Simulation summary

Task: estimate the r2SCAN on HSE06 geometries result for a C substitutional on O neighboring a Hf substitutional on Zr in monoclinic ZrO2 (charge -1, spin 1/2, on the O site with 4 Zr at a mean 2.21 Å, about C1 symmetry, nucleus: Zr with 6 O at 2.05 to 2.31 Å and 1 C at 2.27 Å, 2.27 Å from the atom with the most spin) (remark: this charge is never the stable one; the isotropic part lacks core polarization; in a test radical the isotropic part was over 25% off the all-electron value).
Answer: ⁹¹Zr dipolar hyperfine term T (A∥ = a_iso + 2T) -18.5 MHz

Task: estimate the PBEsol on HSE06 geometries result for a F substitutional on O neighboring a La substitutional on Hf in ordered Hf0.5Zr0.5O2 (Pc, #7) (polar orthorhombic phase, Hf and Zr in alternate (001) planes, charge +1, spin 1/2, on the O site with 1 Hf and 2 Zr at a mean 2.11 Å, about C1 symmetry, nucleus: Zr with 7 O at 2.02 to 2.29 Å, 4.02 Å from the atom with the most spin) (remark: a lower, rearranged state exists; the isotropic part lacks core polarization).
Answer: ⁹¹Zr dipolar hyperfine term T (A∥ = a_iso + 2T) -5.79 MHz